We ran HSE06 on Pt<sub>3</sub>PdNi<sub>2</sub>Si<sub>6</sub> [Pmm2] and found that its V/N is 13.4 Å3/atom. When MgZn<sub>3</sub>C<sub>4</sub>N<sub>8</sub> [R-3m] is calculated with PBEsol, the V/N is 10.6 Å3/atom. We ran SOGGA on Hf4Zr3Ti3Rh2 [R-3m] and found that its V/N is 18.8 Å3/atom. When Ba2CuO4 [Fmmm] is calculated with MACE-MPA-0 (machine-learned potential), the V/N is 15.4 Å3/atom. When Zn<sub>2</sub>PSb<sub>3</sub> [Cmc2<sub>1</sub>] is calculated with PBEsol, the V/N is 26.9 Å3/atom. We ran r2SCAN on MgScNi [Cmcm] and found that its V/N is 18.6 Å3/atom. We ran vdW-DF3-opt2 on ZnCuO<sub>2</sub> [P4/mmm] and found that its V/N is 9.6 Å3/atom. When Zr<sub>6</sub>Bi<sub>2</sub>SbO<sub>6</sub> [Fmmm] is calculated with r2SCAN, the V/N is 16.1 Å3/atom.